First-principles data

The band of the rock of CH3 bonded to Si (the highest in wavenumber of 3 such; 3 modes per cell) at the reacting site before the step O-SiMe3* + Al2Me6 → O-Al2Me5* + SiMe4 (earlier: SiMe3(NMe2) binds at O-H and loses NMe2 as HNMe2) on α-cristobalite SiO2(101) with 4.9 single silanols per nm² (1.6 nm² cell) was studied in r2SCAN+rVV10 (remark: such values missed their lab check in r2SCAN+rVV10), where its harmonic wave number of the lowest-energy mode in the band equals 855 1/cm, its highest harmonic frequency in the band equals 874 1/cm, its harmonic frequency (E ⊥ surface) equals 872 1/cm and its harmonic wavenumber for an electric field parallel to the surface equals 858 1/cm.